reaction Ni(CH2CHCH2)(Cp)* → Ni(Cp)* + CH2CHCH2* on Al-terminated Ni2Al3(10-11) | harmonic transition-state theory on optB88-vdW//rev-vdW-DF2 (remark: the same calculation in rev-vdW-DF2 missed its lab check on barriers) | log10 of the forward rate constant in s⁻¹ (200 °C) 9.6 | log10 of the forward rate constant in s⁻¹ (300 °C) 10.2 | log10 of the forward rate constant in s⁻¹ (400 °C) 10.6 | log10 of the backward rate constant in s⁻¹ (300 °C, per site at unit coverages) -20.3 | log10 of the reaction probability per collision from the gas (300 °C) 0.0
H loss from SiHCl3* to give SiCl3* and H* on the Si-terminated (111) facet of NiSi2 already carrying 8.7 Cl adatoms per nm², 1.15 nm² cell | harmonic transition-state theory on optB88-vdW//rev-vdW-DF2 (remark: the same calculation in rev-vdW-DF2 missed its lab check on clean surfaces' barriers; the surface itself rearranges; the barrier may be too high, as the path starts above the reactants' lowest state; the layer rearranges into a higher form than its reference, and a lower one may exist; may be too fast, as any rise to the separated fragments isn't counted) | log10 of the forward rate constant in s⁻¹ (200 °C) -15.3 | log10 of the forward rate constant in s⁻¹ (300 °C) -10.4 | log10 of the forward rate constant in s⁻¹ (400 °C) -6.9
(CH3)2NNH2(a) → N(CH3)2(a) + NH2(a) on iodine-precovered molybdenum (110) at 5.3 I nm⁻², 1.12 nm² cell | harmonic transition-state theory on rev-vdW-DF2 (remark: this method missed its lab check on clean surfaces' barriers; the barrier may be too high, as the path starts above the reactants' lowest state; the layer rearranges into a higher form than its reference, and a lower one may exist; may be too fast, as any rise to the separated fragments isn't counted) | log10 of the forward rate constant in s⁻¹ (200 °C) 4.6 | log10 of the forward rate constant in s⁻¹ (300 °C) 5.9 | log10 of the forward rate constant in s⁻¹ (400 °C) 6.9
SiH2I2* → SiHI2* + H* on Co/Si-terminated CoSi(100) with 2.6 acac per nm², 1.56 nm² cell, acac: acetylacetonate | harmonic transition-state theory on RPBE//rev-vdW-DF2 (remark: it may split as it lands; the reactant is unbound in this method, so this means little) | log10 of the forward rate constant in s⁻¹ (200 °C) 11.8 | log10 of the forward rate constant in s⁻¹ (300 °C) 12.0 | log10 of the forward rate constant in s⁻¹ (400 °C) 12.2
Al(CH3CH(CH2)CH3)3* → Al(CH3CH(CH2)CH3)2* + CH3CH(CH2)CH3* on the mixed Al/Ni-terminated (110) surface of NiAl with 6.1 Cl/nm² preadsorbed, 1.64 nm² cell | harmonic transition-state theory on rev-vdW-DF2 (remark: this method missed its lab check on clean surfaces' barriers; the layer rearranges into a higher form than its reference, and a lower one may exist; an adsorbed state may be short-lived; it may split as it lands; the saddle has no imaginary mode on a rigid slab; the search may have missed a lower arrangement of the layer; the saddle is mainly another motion than the bond's breaking; may be too fast, as any rise to the separated fragments isn't counted) | log10 of the forward rate constant in s⁻¹ (200 °C) 8.0 | log10 of the forward rate constant in s⁻¹ (300 °C) 8.7 | log10 of the forward rate constant in s⁻¹ (400 °C) 9.2
elementary step TaI5* → TaI4* + I* on the I-precovered (6.5 per nm²) Si-terminated TaSi2(10-12) surface, 1.53 nm² cell | harmonic transition-state theory on rev-vdW-DF2 (remark: this method missed its lab check on clean surfaces' barriers; the surface itself rearranges; an adsorbed state may be short-lived; it may split as it lands; the search may have missed a lower arrangement of the layer; the barrier may be too low, as DFT didn't follow the whole path; may be too fast, as any rise to the separated fragments isn't counted) | log10 of the forward rate constant in s⁻¹ (200 °C) 0.1 | log10 of the forward rate constant in s⁻¹ (300 °C) 2.4 | log10 of the forward rate constant in s⁻¹ (400 °C) 3.9
reaction SiH3Cl* → SiH2Cl* + H* on Si-terminated PtSi(011) (axes b < a < c) precovered with 4.4 PF3 per nm², 1.58 nm² cell | harmonic transition-state theory on RPBE//rev-vdW-DF2 (remark: the layer rearranges into a lower form than its reference; the layer has a lower arrangement that the search missed; counts from the reactant's rearranged layer; the search may have missed a lower arrangement of the layer; the reactant is unbound in this method, so this means little) | log10 of the forward rate constant in s⁻¹ (200 °C) 7.6 | log10 of the forward rate constant in s⁻¹ (300 °C) 8.2 | log10 of the forward rate constant in s⁻¹ (400 °C) 8.6
CHCCHCCH* + O* -> CHCCHCC* + OH* on Ir (100) | harmonic transition-state theory on RPBE//rev-vdW-DF2 | log10 of the forward rate constant in s⁻¹ (200 °C, per site at unit coverages) 3.7 | log10 of the forward rate constant in s⁻¹ (300 °C, per site at unit coverages) 5.3 | log10 of the forward rate constant in s⁻¹ (400 °C, per site at unit coverages) 6.5 | log10 of the backward rate constant in s⁻¹ (300 °C, per site at unit coverages) 7.3